First-principles data

At the r²SCAN level, rhombohedral Mo2AlC [R3m] shows a worst-axis ρ0λ of 19.7 ×10⁻¹⁶ Ω m².

According to r²SCAN, monoclinic Mo2NiPt8 [C2/m] has a minimum Mo–Pt interatomic distance of 2.70 Å and a minimum Ni–Pt interatomic distance of 2.72 Å.

According to r²SCAN, rhombohedral YScO2 [R-3m] has a shear modulus of 57.3 GPa, a Young's modulus (Y) of 149 GPa, a transverse contraction ratio of 0.30, a ρ_calc of 4.12 g/cm3, a bulk modulus of 120 GPa and an elastic anisotropy index Aᵁ of 0.40.

According to r2SCAN+rVV10, tetragonal CaAu2F12 [P-4m2] has an electric field gradient Vzz at Ca of -0.59 ×10²¹ V/m², an EFG asymmetry parameter η at the Ca site of 0.00, a magnitude of CQ(Ca) of 0.580 MHz and a maximum calcium nuclear quadrupole resonance (NQR) frequency of 0.124 MHz.

At the r²SCAN level, tetragonal CaB2C2 [P4/mbm] shows an imaginary dielectric function ε2 (interband only) at 0.5 eV of 0.00, an imaginary dielectric function ε2 (interband only) at 0.75 eV of 0.04, an imaginary dielectric function ε2 (interband only) at 1 eV of 0.68, an imaginary dielectric function ε2 (interband only) at 1.25 eV of 12, an imaginary dielectric function ε2 (interband only) at 1.5 eV of 14 and an imaginary dielectric function ε2 (interband only) at 2 eV of 5.9.

At the r²SCAN level, tetragonal Sc5Co4Au [P4/mmm] shows an intraband plasma frequency of 3.37 eV, an rms band velocity at the Fermi level of 4.37 ×10⁵ m/s, a ρ·λ of 21.5 ×10⁻¹⁶ Ω m², a minimum plasma frequency of 1.29 eV, a largest principal value of ωp of 4.02 eV and a ρ × λ (best axis) of 15.8 ×10⁻¹⁶ Ω m².

At the r²SCAN level, tetragonal ordered Hf0.5Zr0.5Zn [P4/mmm] shows a Bader volume averaged over Hf sites of 17.1 Å^3, a Bader volume averaged over Zr sites of 16.4 Å^3 and a Bader volume averaged over Zn sites of 19.2 Å^3.

According to r²SCAN, Na4Sn4(C2O4)3F6 [P-1] has a dE_g/dP of -264 meV/GPa, a computed volumetric deformation potential of the energy gap of 4.77 eV, a computed dE_g^dir/d ln V of 5.28 eV and a bulk modulus of 18.1 GPa.

According to r2SCAN+SOC, C14H24Br3CoN4 [P-1] has a valence-band spin splitting of 0.00 meV, a valence-band spin-splitting constant of 0.00 eV Å, a spin splitting of the conduction band of 0.00 meV and a linear spin-splitting coefficient of the conduction band of 0.00 eV Å.

According to r2SCAN+rVV10, orthorhombic ordered LiI0.25Br0.25Cl0.5 [Pmn2_1] has an energy above hull (E_hull) of 24 meV/atom, an E_coh of 3.32 eV/atom, a ρ_calc of 2.66 g/cm3 and a formation energy E_f calculated with spin–orbit coupling (SOC) of -1.809 eV/atom.

According to r²SCAN, tetragonal La4AmN5 [I4] has an intraband plasma frequency of 0.63 eV, an rms band velocity at the Fermi level of 1.73 ×10⁵ m/s, a ρ·λ of 273 ×10⁻¹⁶ Ω m², a minimum plasma frequency of 0.57 eV, a largest principal value of ωp of 0.66 eV and a ρ × λ (best axis) of 204 ×10⁻¹⁶ Ω m².

At the HSE level, trigonal FrNaAg2Po2 [P-3m1] shows a computed direct band gap of 0.47 eV and a computed band gap with SOC of 0.00 eV.

At the r²SCAN level, monoclinic Ru2PdPt8 [C2/m] shows a g(EF) of 1.24 per eV per atom.

According to r²SCAN, cubic Ca3Rh4Sn4 [I-43m] has an electric field gradient Vzz at Ca of -5.34 ×10²¹ V/m², an EFG asymmetry parameter η at the Ca site of 0.00, a magnitude of CQ(Ca) of 5.27 MHz, a maximum calcium nuclear quadrupole resonance (NQR) frequency of 1.13 MHz, an electric field gradient Vzz at Rh of -2.71 ×10²¹ V/m² and an EFG asymmetry parameter η at the Rh site of 0.00.

At the r2SCAN+rVV10 level, trigonal Ce2H2ICl3 [P3m1] shows a computed band gap with SOC of 0.48 eV.

At the r2SCAN+rVV10 level, CsIn2Cl3 [Pmc21] shows an average Bader charge of Cs of 0.85 e, an average Bader charge of In of 0.73 e and an average Bader charge of Cl of -0.77 e.

According to r²SCAN, YZr2Al2 [P4/mbm] has an Y 4d electron count per atom (filled states) of 2.1, an EF-referenced center of mass of the occupied Y 4d partial DOS of -1.18 eV, a Zr 4d electron count per atom (filled states) of 3.1, an EF-referenced center of mass of the occupied Zr 4d partial DOS of -1.26 eV, an Al 3p electron count per atom (filled states) of 2.3 and an EF-referenced center of mass of the occupied Al 3p partial DOS of -2.00 eV.

At the r²SCAN level, monoclinic Mg3Mn4S8 [C2/m] shows a shear modulus of 43.9 GPa, a Young's modulus (Y) of 109 GPa, a transverse contraction ratio of 0.24, a ρ_calc of 3.37 g/cm3, a bulk modulus of 71.1 GPa and an elastic anisotropy index Aᵁ of 0.00.

At the r²SCAN level, tetragonal Y5Sc4Ir4 [I4/m] shows an intraband plasma frequency of 1.98 eV, an rms band velocity at the Fermi level of 1.77 ×10⁵ m/s, a ρ·λ of 24.5 ×10⁻¹⁶ Ω m², a minimum plasma frequency of 1.82 eV, a largest principal value of ωp of 2.27 eV and a ρ × λ (best axis) of 20.0 ×10⁻¹⁶ Ω m².

At the r2SCAN+U level, BiCoTeO6 [P-31c] shows an energy separation ΔE to the next valence band of 0.21 eV.

At the r²SCAN level, monoclinic BaAg2F6 [C2/c] shows a m*_DOS (electrons) of 22 m_e, a 300 K effective density of conduction-band states NC of 2.6e+21 cm^-3, a spacing of the two lowest conduction bands in the spin channel of the CBM of 0.00 eV, a hole eff. mass of 19 m_e, an effective hole mass for density of states calculations of 13 m_e and a NV (300 K) of 1.2e+21 cm^-3.

At the r2SCAN+rVV10 level, orthorhombic Rb3In2Bi3 [Cmcm] shows an EF-referenced center of mass of the occupied Bi 6s partial DOS of -10.60 eV, a Bi 6p electron count per atom (filled states) of 3.8 and an EF-referenced center of mass of the occupied Bi 6p partial DOS of -1.92 eV.

At the r2SCAN+rVV10 level, orthorhombic Rb2TaNiSe4 [Fddd] shows an electric field gradient Vzz at Rb of 1.94 ×10²¹ V/m², an EFG asymmetry parameter η at the Rb site of 0.78, a magnitude of CQ(Rb) of 6.28 MHz, a maximum rubidium nuclear quadrupole resonance (NQR) frequency of 3.44 MHz, an electric field gradient Vzz at Ni of -16.9 ×10²¹ V/m² and an EFG asymmetry parameter η at the Ni site of 0.16.

According to r²SCAN, tetragonal La2Pt3Ga4Sn [P-4m2] has an orbital-resolved DOS at EF for La 5d (eV⁻¹ per La atom) of 0.80, an orbital-resolved DOS at EF for La 4f (eV⁻¹ per La atom) of 0.087, an orbital-resolved DOS at EF for Pt 5d (eV⁻¹ per Pt atom) of 0.24, an orbital-resolved DOS at EF for Ga 4s (eV⁻¹ per Ga atom) of 0.046, an orbital-resolved DOS at EF for Ga 4p (eV⁻¹ per Ga atom) of 0.41 and an orbital-resolved DOS at EF for Sn 5s (eV⁻¹ per Sn atom) of 0.048.

According to r²SCAN, orthorhombic Sm2SiO4Se [Pbcm] has an electron mass parallel to the a-axis of 0.96 m_e, an electron effective mass me* along the c direction of 1.4 m_e and an electron effective mass me* along the b direction of 2.4 m_e.

At the r²SCAN level, tetragonal ordered Hf0.5Zr0.5PtCuIn [P-4m2] shows an orbital-resolved DOS at EF for Hf 5d (eV⁻¹ per Hf atom) of 0.65, an orbital-resolved DOS at EF for Zr 4d (eV⁻¹ per Zr atom) of 0.73, an orbital-resolved DOS at EF for Pt 5d (eV⁻¹ per Pt atom) of 0.18, an orbital-resolved DOS at EF for Cu 3d (eV⁻¹ per Cu atom) of 0.13, an orbital-resolved DOS at EF for In 5s (eV⁻¹ per In atom) of 0.012 and an orbital-resolved DOS at EF for In 5p (eV⁻¹ per In atom) of 0.22.

According to r²SCAN, monoclinic Na3PaNp2S6 [C2/m] has a computed energy band gap of 0.00 eV.

At the r2SCAN+rVV10 level, triclinic Rb2HgIn2I6 [P-1] shows a magnitude of CQ(In) of 294 MHz and a maximum indium nuclear quadrupole resonance (NQR) frequency of 48.9 MHz.

According to r²SCAN, tetragonal LaScGe [P4/nmm] has a worst-axis ρ0λ of 31.1 ×10⁻¹⁶ Ω m² and a transport spin polarization of 37 %.

According to r²SCAN, La2CoPt3Ge4 [P-4m2] has a computed energy band gap of 0.00 eV.

According to r²SCAN, cubic AgAu7 [Fm-3m] has a Bader volume averaged over Ag sites of 15.2 Å^3 and a Bader volume averaged over Au sites of 17.8 Å^3.

At the r2SCAN+U level, tetragonal PbAcCu2F8 [I-4] shows an orbital-resolved DOS at EF for Pb 6s (eV⁻¹ per Pb atom) of 0.022, an orbital-resolved DOS at EF for Pb 6p (eV⁻¹ per Pb atom) of 0.030, an orbital-resolved DOS at EF for Cu 3d (eV⁻¹ per Cu atom) of 4.33, an orbital-resolved DOS at EF for Ac 6d (eV⁻¹ per Ac atom) of 0.036, an orbital-resolved DOS at EF for Ac 5f (eV⁻¹ per Ac atom) of 0.021 and an orbital-resolved DOS at EF for F 2p (eV⁻¹ per F atom) of 0.16.